Compound & Space group & System & Functional & Phonon resistivity ρ$_{ph}$ perpendicular to c at T = 300 K [μΩ-cm] & Phonon-limited electrical resistivity ρ$_{c}$ at 300 K [μΩ-cm] & Dimensionless electron–phonon coupling λ$_{el}$-ph & Average distance an electron travels between collisions at 300 K [nm] \\
\hline
Y$_{2}$SiSe & P4/mmm & lattice fixed to that of Sc$_{2}$SiSe & PBEsol & 13.30 & 13.31 & 0.160 & 21.03 \\
MgCoB & P4/nmm & - & r2SCAN & 11.28 & 31.47 & 0.224 & 14.14 \\
Zr$_{2}$Au & I4/mcm & - & PBEsol & 89.98 & 55.57 & 0.951 & 1.697 \\
V3Mo2 & I4/mmm & on the lattice of Ti3Mo2 & PBEsol & 16.62 & 24.70 & 0.674 & 4.124 \\
MgNi2In & P63/mmc & - & r2SCAN & 12.33 & 10.68 & 0.347 & 8.995 \\
ScAl$_{2}$ & P6/mmm & - & PBEsol & 16.85 & 8.845 & 0.208 & 13.11 \\
Ti$_{3}$In & P4/mmm & - & r2SCAN & 31.59 & 51.39 & 0.466 & 4.377 \\
Hf$_{3}$TiC$_{2}$Ge$_{2}$ & P3m1 & - & r2SCAN & 25.85 & 34.87 & 0.560 & 5.437 \\
Ti$_{2}$GeN & P6$_{3}$/mmc & - & r2SCAN & 15.66 & 42.84 & 0.468 & 5.463 \\
Mg$_{2}$TiAl & P4/mmm & lattice fixed to that of Mg$_{2}$TiSn & PBEsol & 17.55 & 22.41 & 0.174 & 9.451 \\
Pd$_{3}$S$_{2}$ & R32 & - & PBEsol & 29.02 & 27.00 & 0.248 & 8.523 \\
Ta$_{2}$CO & P3m1 & lattice fixed to that of Ta$_{2}$CN & r2SCAN & 36.29 & 101.9 & 0.289 & 9.699 \\